When BiGeTe₃ (R3̄, #148) (against: InP) is calculated with G0W0@r²SCAN, the theoretical Eg^G₀W₀ is 0.94 eV.
When Sr₂O(CN₂) (R3̄m, #166) is calculated with G0W0@r²SCAN, the theoretical Eg^G₀W₀ is 5.88 eV.